First-principles data

PBE predicts that In₈TeSeS₆ (space group Cm, no. 8) has a compression modulus of 16 GPa.
SevenNet-0 (machine-learned potential) gives RhCo(001) (space group C2/m, no. 12) (11.8-Å-thick slab) a specific surface energy of 1.83 J m⁻².
PBE gives Hf₂CO (space group R3̄m, no. 166) an electronic density of states near the Fermi level (within about 0.4 eV) of 0.275 states/eV per atom.
Experiment gives the (111) surface of W (Im-3m) a work function of 4.46 eV (single crystal, (111) face, field emission). PBEsol predicts that tungsten(111) (7.3-Å-thick slab) has a work function Φ of 4.37 eV.
LDA predicts that WVO₄ (space group Cmmm, no. 65) has an electronic density of states near the Fermi level (within about 0.2 eV) of 0.559 states/eV per atom, a Hill shear modulus of 137.9 GPa and a polycrystalline Young's modulus (Hill) of 358.5 GPa.
rev-vdW-DF2 predicts that wurtzite aluminum arsenide(101̄0) (13.9-Å-thick slab) (remark: doubtful: it includes the strain energy of another functional's geometry) has a specific surface energy of 0.80 J m⁻².
PBEsol gives Ga substituting for Si (next to 1 Mo, 5 Pt and 2 Si) in MoPt2Si3 (space group Pmc21) (1 in 12) an electronic density of states near the Fermi level (within about 0.4 eV) of 0.201 states/eV per atom.
LDA predicts that BiSbSe2Te (space group R3m) has a formation enthalpy of -0.20 eV/atom.